Simulation summary

monoclinic zirconia in P21/c, monoclinic, pair made of an O vacancy defect and a Sc-for-Zr substitution, charge +2, spin 1/2, on the O site with 3 Zr at a mean 2.09 Å, about C1 symmetry, nucleus: Zr with 7 O at 2.03 to 2.27 Å, 2.22 Å from the atom with the most spin
functional: HSE06 hybrid DFT
remark: the sign means little, as η is near 1
quadrupolar coupling constant of ⁹¹Zr: 22.6 MHz
quadrupolar asymmetry parameter ηQ: 0.97